First-principles data

When ScMgAu (P63/mmc) is calculated with r²SCAN, the 3d-projected local density of states at the Fermi level per eV per scandium atom is 1.05 and the 5d-projected local density of states at the Fermi level per eV per gold atom is 0.045.

We ran r²SCAN on AlMgPdRh (F$\bar{4}$3m) and found that its 4d-projected local density of states at the Fermi level per eV per rhodium atom is 0.52, its 4d-projected local density of states at the Fermi level per eV per palladium atom is 0.29 and its 3p-projected local density of states at the Fermi level per eV per aluminum atom is 0.43.

We ran r²SCAN on PdZn$_4$Zr$_5$ (P4/mmm) and found that its 4d-projected local density of states at the Fermi level per eV per zirconium atom is 0.62, its 4d-projected local density of states at the Fermi level per eV per palladium atom is 0.33 and its 3d-projected local density of states at the Fermi level per eV per zinc atom is 0.006.

We ran r²SCAN on CuGa$_3$Ir (C2/m) and found that its 5d-projected local density of states at the Fermi level per eV per iridium atom is 0.32, its 3d-projected local density of states at the Fermi level per eV per copper atom is 0.083, its 4s-projected local density of states at the Fermi level per eV per gallium atom is 0.057 and its 4p-projected local density of states at the Fermi level per eV per gallium atom is 0.18.

When Ge$_2$RhZr (Pbam) is calculated with r²SCAN, the 4d-projected local density of states at the Fermi level per eV per zirconium atom is 0.95, the 4d-projected local density of states at the Fermi level per eV per rhodium atom is 0.73, the 4s-projected local density of states at the Fermi level per eV per germanium atom is 0.049 and the 4p-projected local density of states at the Fermi level per eV per germanium atom is 0.26.

When LiPaPt$_6$ (P4/mmm) is calculated with r²SCAN, the 6d-projected local density of states at the Fermi level per eV per protactinium atom is 0.42, the 5f-projected local density of states at the Fermi level per eV per protactinium atom is 0.29 and the 5d-projected local density of states at the Fermi level per eV per platinum atom is 0.66.

We ran r²SCAN on Cr$_5$Mn$_6$V (Cmmm) and found that its 3d-projected local density of states at the Fermi level per eV per vanadium atom is 0.31, its 3d-projected local density of states at the Fermi level per eV per chromium atom is 0.68 and its 3d-projected local density of states at the Fermi level per eV per manganese atom is 0.19.

When Ga$_4$In$_9$Y$_{11}$ (Cmmm) is calculated with r²SCAN, the 4d-projected local density of states at the Fermi level per eV per yttrium atom is 0.50, the 5s-projected local density of states at the Fermi level per eV per indium atom is 0.014, the 5p-projected local density of states at the Fermi level per eV per indium atom is 0.19, the 4s-projected local density of states at the Fermi level per eV per gallium atom is 0.009 and the 4p-projected local density of states at the Fermi level per eV per gallium atom is 0.16.

We ran r²SCAN on GaNi$_2$Zn (P4/mmm) and found that its 3d-projected local density of states at the Fermi level per eV per nickel atom is 0.90, its 3d-projected local density of states at the Fermi level per eV per zinc atom is 0.012, its 4s-projected local density of states at the Fermi level per eV per gallium atom is 0.050 and its 4p-projected local density of states at the Fermi level per eV per gallium atom is 0.45.

We ran r²SCAN on GeHfPt$_2$ (Cmcm) and found that its 5d-projected local density of states at the Fermi level per eV per platinum atom is 0.30, its 5d-projected local density of states at the Fermi level per eV per hafnium atom is 0.57, its 4s-projected local density of states at the Fermi level per eV per germanium atom is 0.020 and its 4p-projected local density of states at the Fermi level per eV per germanium atom is 0.33.

When AlGa$_3$Pt$_4$Y$_2$ (P$\bar{4}$m2) is calculated with r²SCAN, the 4d-projected local density of states at the Fermi level per eV per yttrium atom is 0.87, the 5d-projected local density of states at the Fermi level per eV per platinum atom is 0.26, the 4s-projected local density of states at the Fermi level per eV per gallium atom is 0.035, the 4p-projected local density of states at the Fermi level per eV per gallium atom is 0.51 and the 3p-projected local density of states at the Fermi level per eV per aluminum atom is 0.72.

When MgPt$_4$Zn$_2$Zr (P4/mmm) is calculated with r²SCAN, the 4d-projected local density of states at the Fermi level per eV per zirconium atom is 0.59, the 5d-projected local density of states at the Fermi level per eV per platinum atom is 0.16 and the 3d-projected local density of states at the Fermi level per eV per zinc atom is 0.005.

We ran r²SCAN on In$_7$Ir$_5$ (I4mm) and found that its 5d-projected local density of states at the Fermi level per eV per iridium atom is 0.87, its 5s-projected local density of states at the Fermi level per eV per indium atom is 0.074 and its 5p-projected local density of states at the Fermi level per eV per indium atom is 0.32.

We ran r²SCAN on Mg$_{14}$ScZr (P4/mmm) and found that its 3d-projected local density of states at the Fermi level per eV per scandium atom is 1.72 and its 4d-projected local density of states at the Fermi level per eV per zirconium atom is 2.44.

When InZrSe2 (C2/m) is calculated with r2SCAN+rVV10, the 5s-projected local density of states at the Fermi level per eV per indium atom is 0.089, the 5p-projected local density of states at the Fermi level per eV per indium atom is 0.66, the 4d-projected local density of states at the Fermi level per eV per zirconium atom is 0.88 and the 4p-projected local density of states at the Fermi level per eV per selenium atom is 0.11.

We ran r2SCAN+rVV10 on InPtTe$_4$ (C2/m) and found that its 5d-projected local density of states at the Fermi level per eV per platinum atom is 0.13, its 5s-projected local density of states at the Fermi level per eV per indium atom is 0.028, its 5p-projected local density of states at the Fermi level per eV per indium atom is 0.091, its 5s-projected local density of states at the Fermi level per eV per tellurium atom is 0.016 and its 5p-projected local density of states at the Fermi level per eV per tellurium atom is 0.47.